hybrid DFT (HSE06) predicts that a substitutional aluminum impurity at the tin site (site 2 of 4) in Au$_{6}$CuInSn$_{8}$ (P$\bar{3}$m1, No. 164) (on 1 of 24 sublattice sites) (remark: doubtful) has a DOS near E$_{F}$ (about ±0.4 eV) of 0.294 states/eV per atom.

SOGGA gives a substitutional zirconium impurity at the calcium site in AlCaGa$_{2}$InIr (Pmma, No. 51) (on 1 of 4 sublattice sites) a DOS near E$_{F}$ (about ±0.4 eV) of 0.233 states/eV per atom.

WC gives Al$_{4}$Cu (I4/mmm, No. 139) (remark: doubtful: the k-mesh, or the interpolation on it, may be too coarse) a DOS near E$_{F}$ (about ±0.4 eV) of 0.315 states/eV per atom.

HISS gives Ga$_{5}$HfIr$_{6}$ (Immm, No. 71) a DOS near E$_{F}$ (about ±0.4 eV) of 0.219 states/eV per atom.